[a mean-field microkinetic model on RPBE//rev-vdW-DF2 (worse than guessing on published processes)] two-step molybdenum thermal ALD on a Mo(110) substrate with a MoCl5–AlH3(N(CH3)3) pulse sequence, doses: 10 Pa for 2 s then 100 Pa for 10 s, with 5 s purges (remark: this model missed its lab check; some by-products' volatility is assumed; saturation is unsure, as dense layers rebuild the surface; the cycles deposit an excess of the co-reactant's metal, off the film's composition, with solid Mo2C favoured; the co-reactant alone keeps depositing its own metal): net Mo growth per cycle at 300 °C = 19 atoms/nm², net Mo growth per cycle at 400 °C = 16 atoms/nm²
[a mean-field microkinetic model on r2SCAN+rVV10//rev-vdW-DF2 (worse than guessing on published processes)] thermal ALD of MoSi2 on Si-terminated tetragonal MoSi2(112) from MoH2Cp2, then SiH2I2, doses: 10 Pa for 2 s then 100 Pa for 10 s, with 5 s purges (remark: this model missed its lab check; growth from the precursor alone may be false; the model has no sink for the precursor's carbon, so any that stays limits growth; some by-products' volatility is assumed; saturation is unsure, as dense layers rebuild the surface; no growth of MoSi2, with solid SiC favoured; that may be false, as this functional puts deposition too far uphill; not yet steady): net Mo growth per cycle at 300 °C = 0.00 atoms/nm², net Si growth per cycle at 300 °C = 0.00 atoms/nm²
[a mean-field microkinetic model on optB88-vdW//rev-vdW-DF2 (worse than guessing on published processes)] thermal-mode ALD of Mo3Si, step 1 Mo(CO)6, step 2 SiH3N(CH3)2, on the Si-terminated Mo3Si(110) growth surface, doses: 10 Pa for 2 s then 100 Pa for 10 s, with 5 s purges (remark: this model missed its lab check; growth from the precursor alone may be false; the model has no sink for the precursor's carbon, so any that stays limits growth; saturation is unsure, as dense layers rebuild the surface; no growth of Mo3Si, with solid SiC favoured; that may be false, as this functional puts deposition too far uphill): net Mo growth per cycle at 100 °C = 0.00 atoms/nm², net Si growth per cycle at 100 °C = 0.00 atoms/nm², net Mo growth per cycle at 200 °C = 0.00 atoms/nm², net Si growth per cycle at 200 °C = 0.00 atoms/nm², net Mo growth per cycle at 300 °C = 0.00 atoms/nm², net Si growth per cycle at 300 °C = 0.00 atoms/nm²